Calculated properties

Within rev-vdW-DF2//r²SCAN+rVV10, the reaction HfCl4 → HfCl3* + Cl* at a full inhibitor layer of butanoic acid (bound by nPrCOOH → C4H7O2* + ½ H2; 6.1 per nm²), less one molecule per cell, on clean (111) facet of Cu (surface cell area 1.48 nm²) (remark: not checked against measurements; the inhibitors move aside, over an unknown barrier; the top may be a constrained point on the way into the layer) is found to have a transition-state energy referenced to the reactants at infinite separation of 0.62 eV and a shift of the transition-state energy by the inhibitor, inhibited less uninhibited surface, each at its best site of 1.26 eV. H2 adsorbed on hydroxylated monoclinic ZrO2(-111), with 4.5 bridging OH per nm², carrying the product of Mo(PhEt)2 → Mo(PhEt)* + PhEt (1.33 nm² cell, gas at 10 Pa) was studied in transition-state theory on r²SCAN+rVV10 (remark: not checked against measurements; the precursor's own reaction is doubtful), where its log10 of the equilibrium fractional coverage by the intact molecule at 250 °C, ignoring reactions equals -7.6. The reaction Co(CO)2* + H2 → CoH(CO)2* + H* (with that H on an atom that held the fragment) on amorphous Al₂O₃ at 7.2 OH·nm⁻² bearing the O-Co(CO)₂* species left when CoCp(CO)2 reacts with O-H* and gives off C5H6 (surface cell area 1.11 nm²) was studied in optB88-vdW//r²SCAN+rVV10 (remark: not checked against measurements; one patch of a glass that a learned potential made; the slab has a lower form), where its surface reaction barrier starting from the adsorbed state equals 0.91 eV, its transition-state energy referenced to the reactants at infinite separation equals 0.80 eV and its adsorbed-product state energy with respect to the isolated reactants equals 0.36 eV. Bis(ethylcyclopentadienyl)ruthenium adsorbed on a full inhibitor layer of trimethoxy(propyl)silane (bound by Si(nPr)(OMe)3 → SiC6H15O3* + ½ H2; 1.4 per nm²), less one molecule per cell, on clean (0001) facet of Co (surface cell area 1.47 nm²) was studied in r²SCAN+rVV10 (remark: not checked against measurements), where its E_ads of the molecule (negative = bound) equals -1.23 eV. Within r²SCAN+rVV10, the reaction [C2H5S2]* + MoCl5 → Cl* + [C2H5S2]MoCl4* at a full inhibitor layer of 1,2-ethanedithiol (bound by ethanedithiol → C2H5S2* + ½ H2; 3.4 per nm²) on bare TiN(100) (1.78 nm² cell) (remark: not checked against measurements; its electronic state is in doubt; the adsorbed precursor is ionized, so this holds only at about one per cell; the reference layer relaxed to a lower form) is found to have a surface reaction barrier starting from the adsorbed state of 0.72 eV. Within rev-vdW-DF2//r²SCAN+rVV10, the reaction C2H5O* + H2 → EtOH + H* at a full inhibitor layer of ethanol (bound by EtOH + OH* → C2H5O* + H2O; 3.4 per nm²) on amorphous WO3 with 4.1 OH per nm² (a model of tungsten's native oxide) (1.46 nm² cell) (remark: r2SCAN+rVV10 missed its lab check on layers' densities and losses; one patch of a glass that a learned potential made) is found to have a surface reaction barrier starting from the adsorbed state of 1.95 eV, a transition-state energy referenced to the reactants at infinite separation of 1.85 eV, an adsorbed-product state energy with respect to the isolated reactants of 1.03 eV, an energy of the separated products relative to the separated reactants of 1.10 eV and a desorption energy of the gaseous by-product of 0.07 eV. An inhibitor layer of butanethiol (bound by BuSH → C4H9S* + ½ H2) on clean (110) facet of W (surface cell area 1.48 nm²) was studied in RPBE//r²SCAN+rVV10 (remark: r2SCAN+rVV10 missed its lab check on layers' densities and losses), where its saturated surface coverage, with filling stopped when sites run out or the energy gain per further molecule is more than 2.0 eV below that of the first equals 6.1 molecules per nm². Within HSE06-D3(BJ)//r²SCAN+rVV10, trimethylindium adsorbed on a full inhibitor layer of aniline (bound by aniline + OH* → C6H6N* + H2O; 4.2 per nm²) on a-HfO₂ with a surface OH coverage of 6.7 per nm² (surface cell area 1.19 nm²) (remark: not checked against measurements; one patch of a glass that a learned potential made) is found to have an E_ads of the molecule (negative = bound) of -0.68 eV. Within rev-vdW-DF2//r²SCAN+rVV10, the reaction Si-H* + HfCp(NMe2)3 → Si-Hf(C5H5)(NMe2)2* + HNMe2 (HfCp(NMe2)3 = (cyclopentadienyl)tris(dimethylamido)hafnium) on Si(110) at 1 ML H coverage (one H on every top-layer Si) (surface cell area 1.25 nm²) (remark: r2SCAN+rVV10 missed its lab check on barriers; a higher saddle may lie on the way) is found to have a surface reaction barrier starting from the adsorbed state of 0.65 eV and a transition-state energy referenced to the reactants at infinite separation of 0.06 eV. Within transition-state theory on rev-vdW-DF2//r²SCAN+rVV10 (no better than guessing on published processes), the initial uptake of bis(hexafluoroacetylacetonato)copper with no inhibitor on pristine Cu(111) compared to a-SiO₂ with a surface OH density of 4.1 per nm² (partial pressure of the precursor: 10 Pa) (remark: this method missed its lab check on sticking probabilities; first steps on ideal surfaces, not a film's selectivity; one patch of a glass that a learned potential made; the slab has a lower form; this approach missed its lab check on selectivity; uptake on Cu(111) may be too high) is found to have a decadic logarithm of the uptake rate ratio r(Cu(111))/r(SiO₂) at 150 °C of 4.7. Within transition-state theory on r²SCAN+rVV10, the reaction C6H17N2Si* → CH2* + C5H15N2Si* at a full inhibitor layer of bis(dimethylamino)dimethylsilane (bound by SiMe2(NMe2)2 → SiC6H17N2* + ½ H2; 1.2 per nm²) on clean (111) facet of Pt (surface cell area 1.67 nm²) (remark: this method missed its lab check on layers' densities and losses; faster ways of decomposing weren't searched; the product can fall back, so it assumes a further step that takes 1 s; the products may lie far above their lowest places; with estimated vibrations) is found to have a base-10 logarithm of the per-site net rate in s⁻¹ at 150 °C, assuming no competing reactions of -0.9, a base-10 logarithm of the per-site net rate in s⁻¹ at 250 °C, assuming no competing reactions of 1.0, a base-10 logarithm of the per-site net rate in s⁻¹ at 350 °C, assuming no competing reactions of 0.9 and a base-10 logarithm of the per-site net rate in s⁻¹ at 450 °C, assuming no competing reactions of 0.7. The reaction OMe* + MoOCl4 → Cl* + MoOCl3(OMe) on SiO₂(101) (α-cristobalite, OCH₃ coverage 4.9 nm⁻²) (surface cell area 1.63 nm²) was studied in r²SCAN+rVV10, where its Mo–O separation at the saddle point for the bond that forms equals 1.99 angstrom, its Cl–Si separation at the saddle point for the bond that forms equals 2.15 angstrom, its dTS(O–Si) of the bond cleaved in the reaction equals 2.09 angstrom, its dTS(Mo–Cl) of the bond cleaved in the reaction equals 2.73 angstrom, its lower bound on the saddle-point imaginary frequency equals 60 cm⁻¹ and its ΔE_ZPE of the transition state with respect to the isolated reactants equals 0.01 eV. Within r²SCAN+rVV10, the reaction MoCl5 → MoCl3* + Cl* + Cl* (in which further bonds part too) on OH-terminated wurtzite ZnO(0001) with a bridging hydroxyl density of 5.6 nm⁻² (surface cell area 1.08 nm²) (remark: not checked against measurements; other bonds change too; the polar slab has an unscreened field) is found to have an energy change from isolated reactants to adsorbed products, surface annealed of -5.96 eV. Within transition-state theory on optB88-vdW//r²SCAN+rVV10, tetrakis(dimethylamido)hafnium adsorbed on a full inhibitor layer of bis(dimethylamino)dimethylsilane (bound by SiMe2(NMe2)2 → SiC4H12N* + C2H6N*; 1.3 per nm²) on bare c-TaN(100) (distorted) (surface cell area 1.54 nm²) (remark: not checked against measurements; its electronic state is in doubt; the ideal slab's distortion is peculiar to this cell; with estimated vibrations) is found to have an Arrhenius activation energy for molecular desorption (250 °C) of 0.93 eV, a log10 of the first-order rate constant for molecular desorption in s⁻¹ at 150 °C of 8.0, a log10 of the first-order rate constant for molecular desorption in s⁻¹ at 250 °C of 10.2 and a log10 of the first-order rate constant for molecular desorption in s⁻¹ at 350 °C of 11.6. The reaction Ni(dmap)2 → Ni(dmap)* + dmap* (Ni(dmap)2 = bis(1-dimethylamino-2-propoxo)nickel) on clean (0001) facet of Ru (surface cell area 1.57 nm²) was studied in rev-vdW-DF2//r²SCAN+rVV10 (remark: r2SCAN+rVV10 missed its lab check on barriers; the saddle may be that of another motion), where its transition-state energy referenced to the reactants at infinite separation equals -2.75 eV. The reaction Ru(cymene)(chd) → C16H21Ru* + H* (by C-H scission, and then H2O leaves to the gas, taking the surface's OH with it; Ru(cymene)(chd) = (1,3-cyclohexadiene)(p-cymene)ruthenium) on model of the native oxide film on cobalt, wurtzite CoO(0001) with bridging OH at a surface density of 5.7 nm⁻² (lateral cell area 1.40 nm², under 10 Pa of gas) was studied in transition-state theory on r²SCAN+rVV10 (remark: this method missed its lab check on sticking probabilities; a lower path may exist; with estimated vibrations), where its Arrhenius activation energy of the reaction from the adsorbed state at 250 °C equals 1.22 eV, its log₁₀ of the Arrhenius prefactor for the surface reaction starting from the adsorbed state, in s⁻¹, at 250 °C equals 12.2, its base-10 logarithm of the unimolecular rate constant from the adsorbed state in s⁻¹ at 250 °C equals 0.4, its log10(k_−1/s⁻¹) for the reverse step at 250 °C equals 8.4 and its decadic logarithm of the reaction probability per incident molecule at 250 °C equals -8.2. Within rev-vdW-DF2//r²SCAN+rVV10, (cyclopentadienyl)tris(dimethylamido)hafnium adsorbed on Si0.5Ge0.5(100)-(2×1), with one H on each dimer atom (1.22 nm² cell) (remark: not checked against measurements; one random arrangement of the alloy) is found to have an E_ads of the molecule (negative = bound) of -0.62 eV. Bis(ethylcyclopentadienyl)ruthenium adsorbed on a full inhibitor layer of (3-aminopropyl)triethoxysilane (bound by APTES → SiC9H22NO3* + H*; 1.7 per nm²), less one molecule per cell, on amorphous Si3N4 with 4.3 NH2 and 4.3 NH per nm² (1.16 nm² cell) was studied in transition-state theory on rev-vdW-DF2//r²SCAN+rVV10 (remark: not checked against measurements; one patch of a glass that a learned potential made; the slab has a lower form; with estimated vibrations), where its Arrhenius activation energy for molecular desorption (250 °C) equals 0.96 eV, its log10 of the first-order rate constant for molecular desorption in s⁻¹ at 150 °C equals 6.8, its log10 of the first-order rate constant for molecular desorption in s⁻¹ at 250 °C equals 9.0 and its log10 of the first-order rate constant for molecular desorption in s⁻¹ at 350 °C equals 10.5. The reaction Ru(PhEt)(Et-chd) → Ru(PhEt)* + Et-chd (with further changes of bonds; Ru(PhEt)(Et-chd) = (1-ethyl-1,4-cyclohexadiene)(ethylbenzene)ruthenium) on 4H-SiC(0001), with one OH on each top Si atom (0.98 nm² cell, gas at 10 Pa) was studied in transition-state theory on optB88-vdW//r²SCAN+rVV10 (remark: r2SCAN+rVV10 missed its lab check on sticking probabilities; a lower path may exist; from a constrained structure, not a true saddle; on the hexagonally stacked one of this polytype's two terraces; with estimated vibrations), where its decadic logarithm of the reaction probability per incident molecule at 250 °C equals -19.9. Within rev-vdW-DF2//r²SCAN+rVV10, the reaction MoO2Br* + H2 → MoHOBr(OH)* on disordered RuO2 layer on Ru(0001), with 3.8 OH per nm² (a model of ruthenium's native oxide), carrying the product of O-H* + MoO2Br2 → O-MoO2Br* + HBr (surface cell area 1.57 nm²) (remark: not checked against measurements; its electronic state is in doubt; one patch of a glass that a learned potential made) is found to have a surface reaction barrier starting from the adsorbed state of 1.23 eV, a transition-state energy referenced to the reactants at infinite separation of 1.14 eV and an adsorbed-product state energy with respect to the isolated reactants of 0.28 eV. Within r²SCAN+rVV10, HfCl4 adsorbed on a full inhibitor layer of (dimethylamino)trimethylsilane (bound by SiMe3(NMe2) → SiC3H9* + C2H6N*; 1.1 per nm²) on Mo(110)-(2×1)-O (0.5 ML, threefold hollow sites) (surface cell area 1.82 nm²) (remark: not checked against measurements) is found to have an E_ads of the molecule (negative = bound) of -1.40 eV. Bis(ethylcyclopentadienyl)ruthenium adsorbed on a full inhibitor layer of pyridine (bound by pyridine → C5H4N* + H*; 2.0 per nm²), less one molecule per cell, on a-MoO₃ with 4.1 OH/nm² (Mo native oxide model) (lateral cell area 1.46 nm², under 10 Pa of gas) was studied in transition-state theory on optB88-vdW//r²SCAN+rVV10 (remark: not checked against measurements; one patch of a glass that a learned potential made; with estimated vibrations), where its log10 of the equilibrium fractional coverage by the intact molecule at 250 °C, ignoring reactions equals -3.8. Within r²SCAN+rVV10, the reaction O-H* + Hf(OtBu)4 → O-Hf(OtBu)3* + tBuOH (Hf(OtBu)4 = tetrakis(tert-butoxo)hafnium) on amorphous Si₂N₂O surface terminated with 1.7 NH₂, 3.4 OH and 3.4 NH groups per nm² (surface cell area 1.18 nm²) (remark: crowded by its periodic images; one patch of a glass that a learned potential made; the slab has a lower form) is found to have a Bader net atomic charge of the reacting H at the saddle point of 0.62 e and a Bader net atomic charge of the reacting Hf at the saddle point of 2.67 e.